Calculated properties

[r²SCAN] FeNiPd2 in I4/mmm: computed electronic band gap = 0.00 eV
[HSE] ScNbO3(TeO3) in P3: computed electronic band gap = 3.76 eV